Formula & Symmetry & System & Theory & Result \\
\hline
monoclinic GdP$_5$ (1 0 -1) surface & P2$_1$/m & outermost layer 2 P, subsurface GdP$_2$ & r2SCAN & perpendicular relaxation of the outermost phosphorus atoms away from the slab's central plane -0.42 Å \\
orthorhombic Ca$_3$MgPd$_3$ (0 1 0) surface & Cmcm & outermost layer 2 Ca, subsurface Pd and 2 Pd & r2SCAN & perpendicular relaxation of the outermost calcium atoms away from the slab's central plane -0.15 Å \\
rhombohedral Zr$_2$VMo$_3$ (10-11) surface & R-3m & outermost layer half a layer of Mo, subsurface Zr & r2SCAN & perpendicular relaxation of the outermost molybdenum atoms away from the slab's central plane -0.32 Å \\
CaCuP & P63/mmc & (10-11) surface, ending in half a plane of Ca over Cu & r2SCAN & perpendicular relaxation of the outermost calcium atoms away from the slab's central plane -0.35 Å \\
ZnSn2O5 & Cmcm & (100) surface, ending in ZnSn2O5 over ZnSn2O5 & r2SCAN & perpendicular relaxation of the outermost tin atoms away from the slab's central plane -0.06 Å; perpendicular relaxation of the outermost zinc atoms away from the slab's central plane -0.16 Å \\
tetragonal Ba$_2$CaO$_2$F$_2$ (1 0 3) surface & I4/mmm & outermost layer half a layer of O, subsurface F & r2SCAN & perpendicular relaxation of the outermost oxygen atoms away from the slab's central plane -0.25 Å \\
hexagonal CaNi$_2$Si (10-11) surface & P6$_3$/mmc & outermost layer half a layer of Si, subsurface Ni & r2SCAN & perpendicular relaxation of the outermost silicon atoms away from the slab's central plane -0.14 Å \\
orthorhombic IrGe (0 1 1) surface & Pnma & outermost layer Ge, subsurface Ir & r2SCAN & perpendicular relaxation of the outermost germanium atoms away from the slab's central plane -0.24 Å \\
Hf3TiN4 & R-3m & (01-18) surface, ending in Hf3TiN4 over Hf3TiN4 & r2SCAN & perpendicular relaxation of the outermost hafnium atoms away from the slab's central plane -0.09 Å; perpendicular relaxation of the outermost titanium atoms away from the slab's central plane -0.22 Å \\
CaTa2O6 & Pnma & (201) surface, ending in 2 O over 2 O and Ca & r2SCAN & perpendicular relaxation of the outermost oxygen atoms away from the slab's central plane 0.00 Å \\
trigonal CaZn$_7$O$_8$ (11-20) surface & P3m1 & outermost layer half a layer of Zn$_4$O$_2$, subsurface O & r2SCAN & perpendicular relaxation of the outermost zinc atoms away from the slab's central plane -0.37 Å; perpendicular relaxation of the outermost oxygen atoms away from the slab's central plane -0.22 Å \\
cubic Ti$_2$Co$_6$B (1 1 1) surface & Fm-3m & outermost layer TiCo$_3$, subsurface B & r2SCAN & perpendicular relaxation of the outermost titanium atoms away from the slab's central plane -0.05 Å; perpendicular relaxation of the outermost cobalt atoms away from the slab's central plane 0.01 Å \\
triclinic WMoO$_4$ (1 0 0) surface & P-1 & outermost layer half a layer of Mo, subsurface O & r2SCAN & perpendicular relaxation of the outermost molybdenum atoms away from the slab's central plane -0.39 Å \\
monoclinic Al(OH)$_2$I·2H$_2$O (1 1 0) surface & C2/c & outermost layer H, subsurface I & r²SCAN+rVV10 & perpendicular relaxation of the outermost hydrogen atoms away from the slab's central plane -0.60 Å \\
CaBi2O4 & C2/m & (10-1) surface, ending in O over O and Bi & r2SCAN & perpendicular relaxation of the outermost oxygen atoms away from the slab's central plane -0.18 Å \\
orthorhombic ScNiSi (1 0 0) surface & Pnma & outermost layer Sc, subsurface Ni & r2SCAN & perpendicular relaxation of the outermost scandium atoms away from the slab's central plane -0.22 Å \\
orthorhombic Bi$_2$O$_2$(SeO$_4$) & Ccce & (1 1 1) slab, outermost layer O, subsurface 2 Bi & r2SCAN & perpendicular relaxation of the outermost oxygen atoms away from the slab's central plane 0.43 Å \\
orthorhombic CoGa$_2$Al (1 1 0) surface & Cmcm & outermost layer Al, subsurface Co & r2SCAN & perpendicular relaxation of the outermost aluminum atoms away from the slab's central plane -0.39 Å \\
tetragonal SrBiSe$_2$F (1 1 1) surface & P4/nmm & outermost layer half a layer of F, subsurface Se & r²SCAN+rVV10 & perpendicular relaxation of the outermost fluorine atoms away from the slab's central plane -0.25 Å \\
tetragonal CoGa$_2$Se$_4$ (0 0 1) surface & I-4 & outermost layer half a layer of Ga, subsurface 2 Se & r2SCAN & perpendicular relaxation of the outermost gallium atoms away from the slab's central plane -1.47 Å \\
tetragonal BaPr$_2$ZnO$_5$ (1 0 1) surface & I4/mcm & outermost layer half a layer of O, subsurface Pr & r2SCAN & perpendicular relaxation of the outermost oxygen atoms away from the slab's central plane -0.26 Å \\
tetragonal VAuAl (1 0 0) surface & P4/nmm & outermost layer VAuAl, subsurface VAuAl & r2SCAN & perpendicular relaxation of the outermost vanadium atoms away from the slab's central plane -0.02 Å; perpendicular relaxation of the outermost gold atoms away from the slab's central plane -0.10 Å; perpendicular relaxation of the outermost aluminum atoms away from the slab's central plane -0.10 Å \\
LiTa3O8 & C2/c & (110) surface, ending in O over O & r2SCAN & perpendicular relaxation of the outermost oxygen atoms away from the slab's central plane 0.08 Å \\
orthorhombic Cu$_7$Ag (1 1 0) surface & Cmmm & outermost layer half a layer of Ag, subsurface Cu & r2SCAN & perpendicular relaxation of the outermost silver atoms away from the slab's central plane 0.04 Å \\
CaYCuSe2S & Cmcm & (010) surface, ending in Ca over 2 Se & r2SCAN & perpendicular relaxation of the outermost calcium atoms away from the slab's central plane -0.79 Å \\
triclinic CdC$_{12}$N$_2$H$_{10}$Br$_2$ (1 -1 1) surface & P-1 & outermost layer 2 H, subsurface CdC$_{12}$N$_2$H$_6$Br$_2$ & r²SCAN+rVV10 & perpendicular relaxation of the outermost hydrogen atoms away from the slab's central plane 0.00 Å \\
tetragonal Sc$_4$GeS$_3$ (1 0 0) surface & I4/mmm & outermost layer Sc$_4$GeS$_3$, subsurface Sc$_4$GeS$_3$ & r2SCAN & perpendicular relaxation of the outermost scandium atoms away from the slab's central plane -0.17 Å; perpendicular relaxation of the outermost germanium atoms away from the slab's central plane 0.29 Å; perpendicular relaxation of the outermost sulfur atoms away from the slab's central plane 0.05 Å \\
Cs3NpO4(OH)2·3H2O & C2/c & (100) surface, ending in half a plane of CsO over H & r2SCAN & perpendicular relaxation of the outermost oxygen atoms away from the slab's central plane -0.17 Å; perpendicular relaxation of the outermost cesium atoms away from the slab's central plane -0.36 Å \\
tetragonal tungsten bronze Ba$_3$Nb$_5$O$_{15}$ (1 0 1) surface & - & outermost layer O (out of NbO$_2$), subsurface Nb (out of NbO$_2$), 2 O (out of NbO$_2$), BaO$_2$, NbO (out of NbO$_2$), BaNbO$_3$ and NbO$_2$ & r2SCAN & perpendicular relaxation of the outermost oxygen atoms away from the slab's central plane 0.36 Å \\
monoclinic CaPtSi (0 0 1) surface & P2$_1$/c & outermost layer Si, subsurface Ca & r2SCAN & perpendicular relaxation of the outermost silicon atoms away from the slab's central plane -0.04 Å \\
epsilon-Ni$_3$N (10-10) surface & - & outermost layer Ni$_2$N, subsurface 2 Ni & r2SCAN & perpendicular relaxation of the outermost nickel atoms away from the slab's central plane -0.17 Å; perpendicular relaxation of the outermost nitrogen atoms away from the slab's central plane -0.07 Å \\
tetragonal NbRhIr$_2$ (1 1 1) surface & P4/mmm & outermost layer NbRhIr$_2$, subsurface NbRhIr$_2$ & r2SCAN & perpendicular relaxation of the outermost niobium atoms away from the slab's central plane -0.09 Å; perpendicular relaxation of the outermost rhodium atoms away from the slab's central plane -0.06 Å; perpendicular relaxation of the outermost iridium atoms away from the slab's central plane -0.06 Å \\